We ran DFT-r2SCAN on MnUSe3 [Cmcm] and found that its size of the spin moment per manganese atom with spin-orbit interaction included is 4.29 μB and its size of the spin moment per uranium atom with spin-orbit interaction included is 1.88 μB.
When Cs2WBrF6 [C2/m] is calculated with r2SCAN+U, the size of the spin moment per tungsten atom with spin-orbit interaction included is 0.43 μB and the total spin magnetic moment with spin-orbit coupling is 0.97 μB per formula unit.
We ran r2SCAN+U on Cs2PbMnF6 [Fm-3m] and found that its size of the spin moment per manganese atom with spin-orbit interaction included is 4.26 μB.
We ran DFT-r2SCAN on SrNiUS4 [P2_1/m] and found that its size of the spin moment per nickel atom with spin-orbit interaction included is 0.48 μB, its size of the spin moment per uranium atom with spin-orbit interaction included is 1.66 μB and its total spin magnetic moment with spin-orbit coupling is 1.14 μB per formula unit.